Crystal & Symmetry & Theory & Result \\
\hline
Cu$_{3}$VS$_{4}$ & I$\bar{4}$2m, No. 121 & r²SCAN+rVV10 & magnetic moment 0.00 μB/atom \\
YCuAl$_{3}$ & I4mm, No. 107 & PBE & magnetic moment 0.00 μB/atom \\
BaAgSb & P$\bar{6}$m2, No. 187 & r2SCAN & density 6.33 g/cm³; energy above competing phases 32 meV/atom; cohesive energy 3.39 eV/atom \\
tetragonal zirconium oxysulfide & - & HSE06 & computed least direct gap 1.63 eV \\
Eu$_{2}$AsI & R$\bar{3}$m, No. 166 & r2SCAN & largest atomic moment 6.85 μB; magnetisation 1.22 T; size of the spin polarisation at Fermi level 100 %; lead of parallel spins over the best other order 5 meV per magnetic atom \\
K$_{2}$BaWO$_{5}$ & Imm2, No. 44 & HSE06 & computed band gap 4.49 eV \\
Ca$_{4}$Y$_{2}$Th$_{2}$Te$_{11}$ & P$\bar{3}$m1, No. 164 & r²SCAN+rVV10 & density 5.47 g/cm³; energy above competing phases 47 meV/atom; cohesive energy 4.71 eV/atom \\
LaCu$_{3}$Ni$_{4}$O$_{12}$ & Im$\bar{3}$, No. 204 & r2SCAN & largest atomic moment 0.93 μB; magnetisation 0.25 T; size of the spin polarisation at Fermi level 100 % \\